Calculated properties

| formula | symmetry | system | method | remark | result |
|---|---|---|---|---|---|
| chalcopyrite CuInTe₂ | - | tellurium-on-indium antisite defect | r2SCAN+rVV10 with HSE06 band edges | - | PL band width W(300 K) for hole capture by the -1 state 0.27 eV |
| wurtzite-derived Mg₂PN₃ | - | substitutional copper impurity at the magnesium site | r2SCAN with HSE06 band edges | - | emission FWHM at 300 K for electron capture in charge state 0 0.57 eV |
| HfV₂O₇ | Pa-3 | hydrogen interstitial | r2SCAN with HSE06 band edges | - | PL band width W(300 K) for hole capture by the 0 state 0.77 eV |
| Ba₄TiN₄ | P-1 | substitutional silicon impurity at the nitrogen site, 2i site at (0.08, 0.64, 0.14) | r2SCAN with HSE06 band edges | further charges may be stable | PL band width W(300 K) for hole capture by the -1 state 0.32 eV |
| RuP3 | P-1 | O on P's site, site 2i at 0.18 0.05 0.94 | r2SCAN with HSE06 band edges | further charges may be stable | PL band width W(300 K) for hole capture by the 0 state 0.25 eV |
| Mg₂GeSiN₄ | Pmn2₁ | germanium-on-magnesium antisite defect | r2SCAN with HSE06 band edges | further charges may be stable | PL band width W(300 K) for hole capture by the 0 state 0.63 eV |
| CaTe₂O₅ | P2₁/c | substitutional chlorine impurity at the oxygen site, crystallographic site 4e, x/a = 0.48, y/b = 0.61, z/c = 0.09 | r2SCAN with HSE06 band edges | - | PL band width W(300 K) for hole capture by the 0 state 0.65 eV |
| alpha-Si₃N₄ | - | zinc interstitial | r2SCAN with HSE06 band edges | further charges may be stable | emission FWHM at 300 K for electron capture in charge state +2 0.66 eV |
| tetragonal YOF | - | substitutional carbon impurity at the oxygen site | r2SCAN with HSE06 band edges | - | emission FWHM at 300 K for electron capture in charge state +2 0.78 eV |
| CaMg₃SiN₄ | I4₁/a | substitutional aluminum impurity at the silicon site | r2SCAN with HSE06 band edges | further charges may be stable | emission FWHM at 300 K for electron capture in charge state 0 0.52 eV |
| Sr₆SeS₅ | C2/m | strontium vacancy, Wyckoff position 8j (0.25, 0.33, 0.75) | r2SCAN+rVV10 with HSE06 band edges | - | emission FWHM at 300 K for electron capture in charge state -1 0.39 eV |
| K₂Mg₂AsP | P4mm | substitutional oxygen impurity at the phosphorus site | r2SCAN+rVV10 with HSE06 band edges | - | PL band width W(300 K) for hole capture by the 0 state 0.31 eV |
| Ti₃GeO₈ | C222 | substitutional chlorine impurity at the oxygen site, Wyckoff position 8l (0.25, 0.46, 0.75) | r2SCAN with HSE06 band edges | further charges may be stable | PL band width W(300 K) for hole capture by the 0 state 0.58 eV |
| cubic BaSnO3 | Pm-3m | O vacancy | r2SCAN with HSE06 band edges | further charges may be stable | PL band width W(300 K) for hole capture by the +1 state 0.54 eV |
| Mg6GeO8 | Fm-3m | F on O's site, site 24e at 0.23 0 0 | r2SCAN with HSE06 band edges | - | PL band width W(300 K) for hole capture by the -1 state 0.82 eV |
| BaSi2O2N2 | Pbcn | N on Si's site | r2SCAN with HSE06 band edges | - | PL band width W(300 K) for hole capture by the -2 state 0.82 eV |